| Crystal | Space group | Method | Result |
|---|---|---|---|
| trigonal USc2Ra3O9 | P-3m1 | r²SCAN | heat of formation -3.46 eV per atom |
| rhombohedral SnGa2CaO6 | R-3 | r²SCAN | in-plane (ab) hole effective mass 2.9 mₑ; hole mass parallel to the c-axis 22 mₑ |
| triclinic ZnCN3H6I3 | P1 | r2SCAN+rVV10 shifted to the HSE06 gap | zero-frequency electronic refractive index 1.87; electronic contribution to the dielectric constant 3.50; index of refraction at 589 nm 1.92; double refraction at long wavelengths 0.094; 589 nm birefringence 0.099; constringence 23 |
| hexagonal AlNi6Ta | P63/mmc | r²SCAN | imaginary part of the interband dielectric function at 0.5 eV 43; imaginary part of the interband dielectric function at 0.75 eV 37; imaginary part of the interband dielectric function at 1 eV 45; imaginary part of the interband dielectric function at 1.25 eV 42; imaginary part of the interband dielectric function at 1.5 eV 43; imaginary part of the interband dielectric function at 2 eV 35 |
| orthorhombic Al5Pd3La | Cmcm | r²SCAN | average net Bader charge per La atom 1.64 e; average net Bader charge per Pd atom -2.99 e; average net Bader charge per Al atom 1.47 e |
| monoclinic Pt4SrAs6 | C2/c | r²SCAN | average volume of strontium atoms by Bader partitioning 17.9 Å^3; average volume of platinum atoms by Bader partitioning 22.4 Å^3; average volume of arsenic atoms by Bader partitioning 18.4 Å^3 |
| rhombohedral Os3RuRb2O12 | R-3m | r²SCAN | heat of formation -1.32 eV per atom |
| trigonal CaRe3(OH)3S4·3H2O | P-3 | r2SCAN+rVV10 | DOS effective mass md* of the conduction band 22 mₑ; effective density of states at the conduction band edge at 300 K 2.6e+21 cm^-3; spacing of the two lowest CBs 0.28 eV; effective mass of a hole (m*h) 12 mₑ; DOS effective mass m*_DOS (holes) 12 mₑ; hole effective density of states (Nv) at 300 K 1e+21 cm^-3 |
| orthorhombic FeTaP | Pnma | r²SCAN | imaginary part of the interband dielectric function at 0.5 eV 32; imaginary part of the interband dielectric function at 0.75 eV 18; imaginary part of the interband dielectric function at 1 eV 31; imaginary part of the interband dielectric function at 1.25 eV 35; imaginary part of the interband dielectric function at 1.5 eV 40; imaginary part of the interband dielectric function at 2 eV 30 |
| tetragonal AmCs4O5 | I4 | r²SCAN | average volume of cesium atoms by Bader partitioning 34.4 Å^3; average volume of americium atoms by Bader partitioning 16.2 Å^3; average volume of oxygen atoms by Bader partitioning 16.9 Å^3 |
| AgBi2Se3Cl | P21/m | r2SCAN shifted to the HSE06 gap+SOC | refractive index at 589 nm at 37° to the c axis 4.34; refractive index along the b axis at 589 nm 4.57; refractive index at 589 nm in a direction 23° from the a axis 5.39 |
| monoclinic RhCuF5 | C2/c | r2SCAN+rVV10 shifted to the HSE06 gap | refractive index along the b axis at 589 nm 1.64; refractive index at 589 nm in a direction 29° from the a axis 1.74; refractive index at 589 nm at 44° to the c axis 1.87 |